Computed values

formula & space group & case & functional & remark & result \\
\hline
SnSSe & P6$_3$mc & - & LDA & - & hole eff. mass (directional harmonic avg.) 0.614 m_0 \\
Mo2CrMn3 & R-3m & - & HSE12s & - & atomic volume 12.0 Å³/atom \\
NbW$_3$S$_2$Se$_6$ & P$\bar{6}$m2 & - & PBEsol+DMFT & - & largest long-lived d-shell local moment in the paramagnetic state 0.229 μ_B; max. instantaneous d moment 1.709 μ_B; mass enhancement m*/m 1.136 \\
Sn3Pb2Si & P3m1 & on the lattice of Sn3Ge2Si & r²SCAN & - & density of states N(E) averaged over approximately E$_F$ ± 0.4 eV 0.146 states/eV per atom \\
Nb$_4$CrCuB$_4$ & P4/m & - & r²SCAN & - & stiffness matrix element C33 450.6 GPa; stiffness matrix element C44 223.7 GPa; Hill-averaged Poisson ratio 0.221; isotropic aggregate V$_P$ 8.020 km/s; polycrystalline shear wave velocity 4.801 km/s; Debye temperature (elastic) 702.1 K \\
Ni$_2$Cu & P$\bar{3}$m1 & biaxial ε$_∥$ = +1.5%, (0001) plane & LDA & doubtful: differences from other cells or methods may come from unequal k-meshes, smearings or other settings & magnetocrystalline anisotropy energy (MAE, easy axis positive) -0.064 meV atom⁻¹; magneto-crystalline anisotropy energy (MAE) per volume (positive values favour an easy axis) -0.977 MJ/m³ \\
YGa$_6$As$_7$ & R3m & - & r²SCAN & - & formation energy from the elements -0.52 eV atom⁻¹ \\
MgHgZn$_2$Te$_4$ & Amm2 & biaxial ε$_∥$ = -1%, (010) plane & HSE & - & unit-cell parameter a 4.420 Å; b 8.973 Å; c lattice constant 12.62 Å; D$_{calc}$ 5.746 g/cm^3; average nearest-neighbour interatomic distance 2.697 Å; smallest first-neighbour distance of magnesium 2.768 Å \\